Computed values

Task: estimate the DFT (LDA) result for the (010) surface of TiCoNi2Al2 (Amm2) (6.2 Å film).
Answer: DOS near E_F (about ±0.2 eV) 0.674 states/eV per atom

Task: estimate the DFT-PBEsol result for N substituting for C (next to 3 Nb and 2 Ta) in TaNbC2 (P-6) (5.56% N) (remark: doubtful: the cells may differ in a second way, such as a distortion that only some of them made, so their differences needn't come from the stated change).
Answer: DOS near E_F (about ±0.4 eV) 0.477 states/eV per atom

Q: What does WC give for a film, in (11-20) orientation, of HfB2 (about 8 Å thick)?
A: The electron work function is 4.29 eV.

Task: estimate the DFT-PBEsol result for a neutral In-on-P antisite (site 2 of 4) in In3GaP4 (R3m) (32-atom cell).
Answer: avg. 1NN radial relaxation around the defect (+ outward, − inward) 0.170 Å and greatest distance moved by any host atom 0.195 Å

Task: estimate the LDA (VWN) result for Ti3Co3SiGe2 (P-6).
Answer: DOS near E_F (about ±0.4 eV) 0.797 states/eV per atom and maximum spin magnetic moment on a single atom 0.000 Bohr magnetons

Task: estimate the DFT-r2SCAN result for a nanosheet of Si3H.
Answer: ionization potential 4.96 eV

Q: What does DFT-PBE give for Ta(Zr) (site 1 of 2) in ZrSiC2 (P3m1) (1 in 8) (remark: doubtful)?
A: The total spin magnetic moment of the cell is 0.500 Bohr magnetons and the maximum spin magnetic moment on a single atom is 0.062 Bohr magnetons.

Q: What does PBE+D3(BJ) give for a nanosheet of HfSSe (P63mc) (1 layer)?
A: The cleaving energy is 0.39 J m-2.

Q: What does DFT-PBE give for the (010) surface of AuAlS3 (Cc) (11.3 Å film)?
A: The CBM depth below vacuum is 5.43 eV.

Task: estimate the DFT (LDA) result for the (010) surface of ScInN2 (C2/m) (8.0 Å film).
Answer: surface energy σ 2.46 J m-2

Q: What does DFT-PBE give for a neutral Hf vacancy (next to 2 C and 4 N) in Hf4CN3 (Cmmm) (32-atom cell, from the pure elements)?
A: The ΔE_f is 3.48 eV.

Q: What does DFT-PBE give for CuZn (R-3m)?
A: The DOS near E_F (about ±0.2 eV) is 0.272 states/eV per atom and the Fermi velocity averaged over the Fermi surface is 11.51 10⁵ m/s.

Task: estimate the LAK result for the (0001) surface of Rh2S3 (R-3c) (5.3 Å film).
Answer: CBM depth below vacuum 5.02 eV

Q: What does DFT-PBE give for the (100) surface of CoNiGeSi (P21) (13.7 Å film)?
A: The nearest-neighbor distance averaged over all atoms is 2.342 Å, the film thickness measured between the outermost atomic centers is 12.54 Å and the shortest interatomic distance is 2.287 Å.

Q: What does DFT-PBEsol give for Pb(Co) in Ca2Co2O5 (Pbam) (1 in 8)?
A: The a is 5.379 Å, the unit-cell edge length b is 10.28 Å, the c-axis lattice parameter is 3.668 Å, the mean dopant–neighbour distance over the 5 closest atoms is 2.185 Å and the lattice volume change on a per-atom basis is 4.573 %.

Q: What does MEAM (force field) give for the (110) surface of rock salt AlN (5.7 Å film)?
A: The surface energy σ is 2.68 J m-2.